DFT results

Zr-Au-Zn compound Zr2AuZn (I4/mmm), neutral Zr interstitial, 32-atom cell
functional: r2SCAN
DOS within ~0.4 eV of E_F: 0.815 states/eV per atom

yttrium palladium silicide YPd5Si (P4/mmm)
functional: HSE06
DOS within ~0.4 eV of E_F: 0.133 states/eV per atom

Y3IrCuNiAl3 (P-6)
functional: r2SCAN
DOS within ~0.4 eV of E_F: 0.740 states/eV per atom
excess enthalpy over a mechanical mixture of P-62m Y3IrNi2Al3 and P-62m Y3IrCu2Al3: -2.571 meV per atom

iron nickel boride Fe3NiB2 (Fmm2)
functional: optB86b-vdW
DOS within ~0.4 eV of E_F: 0.800 states/eV per atom
spin polarization near the Fermi level: -23.93 %
largest atomic spin magnetic moment: 1.971 μ_B